Calculated properties

HfO2/SiO2 doped with La on (001)-oriented Si, Si dangling bond (backed by two Si and one O) (charge 0; spin moment 1 μB; 0.4 Å into the Si from the Si/SiO2 interface at the channel's lower face; nearest its centre are Si at 0.0 Å, O at 1.7 Å and Si at 2.4 Å) in a stack; PBEsol on HSE06 geometries (remark: atoms' shifts narrowly missed their lab check; one small model of the interface); defect-induced initial-state Si 2p CLS of a single atom at 3.9 Å from the centre of the defect 0.01 eV; change in Si 2p binding energy on introducing the defect (initial-state model, 2-atom average at 4.0 Å from the defect centre) 0.01 eV; change in Si 2p binding energy on introducing the defect (initial-state model, 2-atom average at 4.1 Å from the defect centre) 0.01 eV; change in O 1s binding energy on introducing the defect (initial-state model, 2-atom average at 4.1 Å from the defect centre) 0.01 eV; defect-induced initial-state O 1s CLS of a single atom at 4.2 Å from the centre of the defect 0.01 eV; defect-induced initial-state Si 2p CLS of a single atom at 4.2 Å from the centre of the defect 0.02 eV
SiO2-covered Si(001) (model #3), regular Si-Si bond with added 2 F (charge 0; 0.6 Å into the Si from the interface; nearest its centre are Si at 1.3 Å, O at 1.6 Å and O at 1.6 Å) in a stack; PBEsol on HSE06 geometries (remark: atoms' shifts narrowly missed their lab check; one small model of the interface; atoms move off their sites); defect-induced initial-state Si 2p CLS of a single atom at 3.1 Å from the centre of the defect 0.27 eV; defect-induced initial-state Si 2p CLS of a single atom at 3.2 Å from the centre of the defect 0.04 eV; defect-induced initial-state Si 2p CLS of a single atom at 3.5 Å from the centre of the defect 0.52 eV; defect-induced initial-state Si 2p CLS of a single atom at 3.6 Å from the centre of the defect 0.21 eV; defect-induced initial-state Si 2p CLS of a single atom at 4.0 Å from the centre of the defect -0.01 eV; defect-induced ΔEB(O 1s) (initial state, one atom 4.1 Å from the defect center, lower of 2 distinct values there) -0.13 eV